Simulation summary

compound	system	functional	remark	result
amorphous In-Zn oxide (In:Zn = 1:1)	O atom (bonded to 4 In; 3.22 Å from the defect) at an O vacancy with one H 3.4 Å away (charge -1; as H on metal; the missing O was bonded to 3 In and 1 Zn; the metals nearest to the vacant site are Zn at 1.6 Å, In at 1.9 Å, In at 1.9 Å, In at 2.8 Å and In at 3.4 Å)	DFT-r2SCAN	not checked against measurements; a learned potential made the glass; it may ionize in a larger cell; metals trap two of the electrons, and in HSE06 such forms are almost never as stable as charge +1; without the cell's charged background, about 0.2 eV higher per unit of positive charge; with the core hole its sign may differ	initial-state O 1s binding energy relative to the average for oxygen in the defect-free film 0.41 eV; initial-state O 1s core-level binding energy shift relative to the same atom in the defect-free structure 0.03 eV
amorphous In-Ga-Zn oxide (In:Ga:Zn = 5:1:3)	O atom (bonded to 2 In and 2 Zn; 3.28 Å from the defect) at an O vacancy (charge +2; the missing O was bonded to 1 In, 1 Ga and 1 Zn; nearest metals Ga at 1.8 Å, Zn at 2.1 Å, In at 2.4 Å, Zn at 3.3 Å and In at 3.4 Å)	DFT-r2SCAN	not checked against measurements; a learned potential made the glass; without the cell's charged background, about 0.2 eV higher per unit of positive charge; with the core hole its sign may differ	initial-state O 1s binding energy relative to the average for oxygen in the defect-free film -0.18 eV; initial-state O 1s core-level binding energy shift relative to the same atom in the defect-free structure 0.14 eV
amorphous indium gallium zinc oxide with an atomic ratio of In:Ga:Zn = 3:2:1	O atom (bonded to 3 In and 1 Ga; to 2 In and 1 Ga without the defect; 2.60 Å from the defect) at an O vacancy holding one H (charge -1; as H on metal; the missing O was bonded to 2 In and 1 Ga; nearest metals Ga at 1.7 Å, In at 1.8 Å, In at 2.2 Å, Ga at 3.1 Å and Ga at 3.4 Å)	DFT-r2SCAN	not checked against measurements; a learned potential made the glass; it may ionize in a larger cell; metals trap two of the electrons, and in HSE06 such forms are almost never as stable as charge +1; without the cell's charged background, about 0.2 eV higher per unit of positive charge; with the core hole its sign may differ	initial-state O 1s binding energy relative to the average for oxygen in the defect-free film -0.27 eV; initial-state O 1s core-level binding energy shift relative to the same atom in the defect-free structure -0.12 eV
amorphous InGaO_x (In/Ga = 2/1)	O atom (bonded to 3 In and 1 Ga; 2.59 Å from the defect) at an O vacancy (charge 0; the missing O was bonded to 2 In and 2 Ga; nearest metals In at 1.8 Å, Ga at 1.8 Å, In at 2.1 Å, Ga at 2.3 Å and Ga at 3.7 Å)	DFT-r2SCAN	not checked against measurements; a learned potential made the glass; with the core hole its sign may differ	initial-state O 1s binding energy relative to the average for oxygen in the defect-free film 0.00 eV; initial-state O 1s core-level binding energy shift relative to the same atom in the defect-free structure -0.07 eV
amorphous In-Ga-Zn oxide (In:Ga:Zn = 1:2:1)	O atom (neighbours Ga at 1.88 Å (which has 4 O), Zn at 1.98 Å (4 O), Zn at 2.04 Å (4 O), In at 2.48 Å (6 O)), defect-free, quenched sample 6	DFT-r2SCAN	not checked against measurements; a learned potential made the glass	initial-state O 1s binding energy relative to the average for oxygen in the defect-free film 0.09 eV
amorphous indium gallium zinc oxide with an atomic ratio of In:Ga:Zn = 2:3:1	O atom (bonded to 2 In and 2 Zn; 3.14 Å from the defect) at an O vacancy with one H 2.5 Å away (charge -1; as H on metal; the missing O was bonded to 2 Ga and 1 Zn; the metals nearest to the vacant site are Ga at 1.4 Å, Zn at 1.6 Å, Ga at 2.9 Å, Ga at 3.4 Å and Zn at 3.4 Å)	DFT-r2SCAN	not checked against measurements; a learned potential made the glass; metals trap two of the electrons, and in HSE06 such forms are almost never as stable as charge +1; without the cell's charged background, about 0.2 eV higher per unit of positive charge; with the core hole its sign may differ	initial-state O 1s binding energy relative to the average for oxygen in the defect-free film -0.35 eV; initial-state O 1s core-level binding energy shift relative to the same atom in the defect-free structure -0.08 eV
amorphous Ga-Zn oxide (Ga:Zn = 5:1)	O atom (bonded to 3 Ga; 2.65 Å from the defect) at an O vacancy (charge 0; the missing O was bonded to 3 Ga; nearest metals Ga at 1.4 Å, Ga at 1.6 Å, Ga at 2.0 Å, Ga at 2.8 Å and Zn at 3.1 Å)	DFT-r2SCAN	not checked against measurements; a learned potential made the glass; with the core hole its sign may differ	initial-state O 1s binding energy relative to the average for oxygen in the defect-free film 0.05 eV; initial-state O 1s core-level binding energy shift relative to the same atom in the defect-free structure -0.08 eV
amorphous InGaO_x (In/Ga = 3/1)	O atom (bonded to 3 In; 2.82 Å from the defect) at an O vacancy (charge 0; the missing O was bonded to 4 In; nearest metals In at 1.8 Å, In at 2.0 Å, In at 2.4 Å, In at 2.6 Å and In at 3.3 Å)	DFT-r2SCAN	not checked against measurements; a learned potential made the glass; it may ionize in a larger cell; with the core hole its sign may differ	initial-state O 1s binding energy relative to the average for oxygen in the defect-free film 0.52 eV; initial-state O 1s core-level binding energy shift relative to the same atom in the defect-free structure 0.31 eV
glassy Ga2O3	O atom (bonded to 3 Ga; 2.52 Å from the defect) at an O vacancy (charge +2; the missing O was bonded to 3 Ga; nearest metals Ga at 1.8 Å, Ga at 2.5 Å, Ga at 2.5 Å, Ga at 2.5 Å and Ga at 3.1 Å)	DFT-r2SCAN	not checked against measurements; a learned potential made the glass; includes a lasting rearrangement of the glass; without the cell's charged background, about 0.2 eV higher per unit of positive charge; with the core hole its sign may differ	initial-state O 1s binding energy relative to the average for oxygen in the defect-free film 0.12 eV; initial-state O 1s core-level binding energy shift relative to the same atom in the defect-free structure 0.65 eV
amorphous GaZnO_x (Ga/Zn = 1/5)	O atom (bonded to 3 Zn; 2.77 Å from the defect) at interstitial H (charge -1; as a hydroxyl; nearest metals Zn at 2.5 Å, Zn at 2.5 Å, Zn at 3.3 Å, Zn at 3.4 Å and Zn at 3.6 Å)	DFT-r2SCAN	not checked against measurements; a learned potential made the glass; it may ionize in a larger cell; metals trap two of the electrons, and in HSE06 such forms are almost never as stable as charge +1; without the cell's charged background, about 0.2 eV higher per unit of positive charge; with the core hole its sign may differ	initial-state O 1s binding energy relative to the average for oxygen in the defect-free film -0.45 eV; initial-state O 1s core-level binding energy shift relative to the same atom in the defect-free structure 0.06 eV
InGaZnO4 (amorphous, low density, 5.24 g/cm³)	O atom (bonded to 1 Ga and 2 Zn; 3.13 Å from the defect) at interstitial H (charge -1; as a hydroxyl; nearest metals Zn at 2.5 Å, Zn at 2.6 Å, In at 2.8 Å, Ga at 2.9 Å and Zn at 3.1 Å)	DFT-r2SCAN	not checked against measurements; a learned potential made the glass; the structure isn't a minimum in HSE06; metals trap two of the electrons, and in HSE06 such forms are almost never as stable as charge +1; without the cell's charged background, about 0.2 eV higher per unit of positive charge; with the core hole its sign may differ	initial-state O 1s binding energy relative to the average for oxygen in the defect-free film -0.14 eV; initial-state O 1s core-level binding energy shift relative to the same atom in the defect-free structure -0.18 eV
amorphous indium gallium zinc oxide with an atomic ratio of In:Ga:Zn = 3:1:1	O atom (bonded to 3 In and 1 Ga; 3.76 Å from the defect) at an O vacancy holding two H (charge 0; as two H on metals; the missing O was bonded to 4 In; nearest metals In at 2.1 Å, In at 2.2 Å, In at 2.4 Å, In at 2.6 Å and In at 3.8 Å)	DFT-r2SCAN	not checked against measurements; a learned potential made the glass; the structure isn't a minimum in HSE06; with the core hole its sign may differ	initial-state O 1s binding energy relative to the average for oxygen in the defect-free film 0.19 eV; initial-state O 1s core-level binding energy shift relative to the same atom in the defect-free structure -0.09 eV